Mg(Al)–H(i) in θ-Al2O3 (charge -1, spin 1/2, on the Al site with 6 O at a mean 1.93 Å, about C1 symmetry, nucleus: O with 3 Al at 1.79 to 1.95 Å and 1 Mg at 2.07 Å, 2.3 Å from the atom with the most spin) was studied in HSE06 (remark: this charge is never the stable one), where its Fermi contact hyperfine coupling a_iso of ¹⁷O equals -30.4 MHz, its ¹⁷O anisotropic HFCC A_aniso (A∥ = A_iso + 2A_aniso) equals -5.50 MHz, its quadrupolar coupling constant χ of oxygen-17 equals 2.37 MHz, its nuclear quadrupole coupling asymmetry η equals 0.34, its site spin magnetisation (Voronoi-cell integration) equals 0.032 electrons and its s-orbital spin population in the atom's PAW sphere equals 0.004 electrons.
Within r2SCAN on HSE06 geometries, Sn(Hf)–Ti(Hf) in baddeleyite-type HfO2 (charge -1, spin 1/2, about C1 symmetry, nucleus: O with 1 Ti at 2.02 Å and 2 Hf at 2.03 to 2.09 Å, 2.02 Å from the atom with the most spin) (remark: in a test radical the isotropic part was over 25% off the all-electron value) is found to have a Fermi contact hyperfine coupling a_iso of ¹⁷O of 2.99 MHz and a ¹⁷O anisotropic HFCC A_aniso (A∥ = A_iso + 2A_aniso) of -1.88 MHz.
Within DD-PBE0 on HSE06 geometries, the point defect Mn(Zr) in m-O2Zr (charge 0, spin 3/2, about C1 symmetry, nucleus: O with 1 Mn at 1.84 Å and 2 Zr at 2.10 to 2.18 Å, 1.84 Å from the atom with the most spin) is found to have a Fermi contact hyperfine coupling a_iso of ¹⁷O of 0.67 MHz, a ¹⁷O anisotropic HFCC A_aniso (A∥ = A_iso + 2A_aniso) of 4.66 MHz, a quadrupolar coupling constant χ of oxygen-17 of -4.72 MHz and a site spin magnetisation (Voronoi-cell integration) of 0.023 electrons.
Within PBEsol on HSE06 geometries, Ti(Hf)–Y(Hf) in HfO4Zr in Pc (polar orthorhombic phase, Hf and Zr in alternate (001) planes, charge 0, spin 1/2, about C1 symmetry, nucleus: O with 1 Hf at 2.13 Å, 1 Ti at 2.14 Å, 1 O at 2.26 Å and 1 Zr at 2.27 Å, with the most spin) (remark: a lower, rearranged state exists) is found to have a Fermi contact hyperfine coupling a_iso of ¹⁷O of -35.7 MHz, a ¹⁷O anisotropic HFCC A_aniso (A∥ = A_iso + 2A_aniso) of -75.0 MHz, a quadrupolar coupling constant χ of oxygen-17 of -6.75 MHz and a site spin magnetisation (Voronoi-cell integration) of 0.492 electrons.